{"compound": "bare TiN(100)", "system": "tricarbonyl(2,3-dimethylbutadiene)ruthenium adsorbed on a full inhibitor layer of 3-hexyne (bound by hexyne → C6H9* + ½ H2; 2.8 per nm²), less one molecule per cell,, 1.78 nm² cell", "method": "r2SCAN+rVV10", "remark": "not checked against measurements; its electronic state is in doubt; the adsorbed precursor has a lower state, perhaps behind a barrier", "adsorption energy for molecular (undissociated) adsorption, negative if favourable [eV]": -0.94}
{"compound": "AlN(0001), with NH2 on three in four of the top Al atoms and NH3 on the rest", "system": "tricarbonyl(2,3-dimethylbutadiene)ruthenium adsorbed, 1.00 nm² cell", "method": "optB88-vdW//r2SCAN+rVV10", "remark": "not checked against measurements; the polar slab has an unscreened field", "adsorption energy for molecular (undissociated) adsorption, negative if favourable [eV]": -0.80}
{"compound": "a-Si3N4 with an areal density of 4.3 per nm² for NH2 and 4.3 per nm² for NH", "system": "MoO2Cl2 adsorbed on a full inhibitor layer of hexafluoroacetylacetone (enol) (bound by Hhfac + NH2* → C5HO2F6* + NH3; 1.7 per nm²), less one molecule per cell,, 1.16 nm² supercell", "method": "r2SCAN+rVV10", "remark": "not checked against measurements; one patch of a glass that a learned potential made; the slab has a lower form", "adsorption energy for molecular (undissociated) adsorption, negative if favourable [eV]": -1.20}
{"compound": "Cu2O(100) with 5.6 bridging OH per nm² (a model of copper's native oxide)", "system": "bis(ethylcyclopentadienyl)ruthenium adsorbed on a full inhibitor layer of acetylacetone (enol) (bound by Hacac + OH* → C5H7O2* + H2O; 2.8 per nm²), less one molecule per cell,, 1.43 nm² cell", "method": "optB88-vdW//r2SCAN+rVV10", "remark": "not checked against measurements", "adsorption energy for molecular (undissociated) adsorption, negative if favourable [eV]": -1.11}
{"compound": "bare ruthenium(0001)", "system": "tricarbonyl(trimethylenemethane)ruthenium adsorbed on a full inhibitor layer of methanesulfonic acid (bound by MeSO3H → CH3SO3* + ½ H2; 5.7 per nm²), 1.57 nm² supercell", "method": "rev-vdW-DF2//r2SCAN+rVV10", "remark": "not checked against measurements", "adsorption energy for molecular (undissociated) adsorption, negative if favourable [eV]": -0.32}
{"compound": "a-SiO2 slab with 4.1 surface OH per nm²", "system": "MoO2Cl2 adsorbed on a full inhibitor layer of methanesulfonic acid (bound by MeSO3H + OH* → CH3SO3* + H2O; 3.4 per nm²), 1.45 nm² supercell", "method": "ωB97M-V//r2SCAN+rVV10", "remark": "not checked against measurements; one patch of a glass that a learned potential made; the slab has a lower form", "adsorption energy for molecular (undissociated) adsorption, negative if favourable [eV]": -0.68}
{"compound": "bare tungsten(110)", "system": "tetrakis(tert-butoxo)hafnium adsorbed on a full inhibitor layer of acetylacetone (enol) (bound by Hacac → C5H7O2* + ½ H2; 2.7 per nm²), 1.48 nm² supercell", "method": "rev-vdW-DF2//r2SCAN+rVV10", "remark": "not checked against measurements", "adsorption energy for molecular (undissociated) adsorption, negative if favourable [eV]": -0.71}
{"compound": "bare copper(111)", "system": "tetrakis(dimethylamido)hafnium adsorbed on a full inhibitor layer of 1-octanethiol (bound by OctSH → C8H17S* + ½ H2; 6.1 per nm²), less one molecule per cell,, 1.48 nm² supercell", "method": "optB88-vdW//r2SCAN+rVV10", "remark": "not checked against measurements", "adsorption energy for molecular (undissociated) adsorption, negative if favourable [eV]": -0.82}